Computed values

amorphous gallium zinc oxide with an atomic Ga:Zn ratio of 1:2, O atom (bonded to 1 Ga and 3 Zn; 3.42 Å from the defect) at interstitial H (charge +1; as a hydroxyl; nearest metals Zn at 2.3 Å, Zn at 2.5 Å, Ga at 2.6 Å, Zn at 2.8 Å and Zn at 2.9 Å)
functional: LAK on r2SCAN geometries
remark: such values missed their lab check; a learned potential made the glass
NQCC C_Q for ¹⁷O: -2.74 MHz